## MnPtBr$_6$ (R-3)
PBEsol+DMFT results
remark: not the ground state
largest paramagnetic-state d-shell local moment at long times: 4.806 μ_B
largest instantaneous d-electron local moment: 4.827 μ_B

## Pd6FeCoAg4 (I4/mmm)
PBEsol+DMFT results
remark: not the ground state
largest paramagnetic-state d-shell local moment at long times: 2.996 μ_B
largest instantaneous d-electron local moment: 3.103 μ_B

## MnPt$_8$ (I4/mmm)
PBEsol+DMFT results
largest paramagnetic-state d-shell local moment at long times: 3.956 μ_B
largest instantaneous d-electron local moment: 4.060 μ_B

## La4Pd3O8 (I4/mmm), -0.8% biaxial strain in the (001) plane
PBEsol+DMFT results
largest paramagnetic-state d-shell local moment at long times: 0.218 μ_B
largest instantaneous d-electron local moment: 0.948 μ_B
quasiparticle mass enhancement factor m*/m$_b$: 1.766

## TiRuNiAl (F-43m), lattice parameters set to TiFeNiAl values
PBEsol+DMFT results
largest paramagnetic-state d-shell local moment at long times: 0.111 μ_B
largest instantaneous d-electron local moment: 1.555 μ_B
quasiparticle mass enhancement factor m*/m$_b$: 1.228

## LuTi$_2$Ga$_4$ (I4/mmm)
PBEsol+DMFT results
largest paramagnetic-state d-shell local moment at long times: 0.310 μ_B
largest instantaneous d-electron local moment: 1.664 μ_B
quasiparticle mass enhancement factor m*/m$_b$: 1.222

## MnRu$_2$Bi (Immm)
PBEsol+DMFT results
largest paramagnetic-state d-shell local moment at long times: 3.762 μ_B
largest instantaneous d-electron local moment: 3.886 μ_B

## Ca2ZrMnO6 (Fm-3m)
PBEsol+DMFT results
remark: not the ground state
largest paramagnetic-state d-shell local moment at long times: 2.911 μ_B
largest instantaneous d-electron local moment: 3.118 μ_B

## Ti3Mn (Immm)
PBEsol+DMFT results
largest paramagnetic-state d-shell local moment at long times: 0.135 μ_B
largest instantaneous d-electron local moment: 1.843 μ_B
quasiparticle mass enhancement factor m*/m$_b$: 1.199

## KCoO2 (P4/nmm), -1% biaxial strain in the (001) plane
PBEsol+DMFT results
remark: not the ground state
largest paramagnetic-state d-shell local moment at long times: 3.644 μ_B
largest instantaneous d-electron local moment: 3.683 μ_B

## FePt$_4$ (I4/m)
PBEsol+DMFT results
largest paramagnetic-state d-shell local moment at long times: 2.813 μ_B
largest instantaneous d-electron local moment: 2.974 μ_B

## cubic perovskite BaNbO$_3$ (Pm-3m)
PBEsol+DMFT results
largest paramagnetic-state d-shell local moment at long times: 0.188 μ_B
largest instantaneous d-electron local moment: 1.487 μ_B
quasiparticle mass enhancement factor m*/m$_b$: 1.239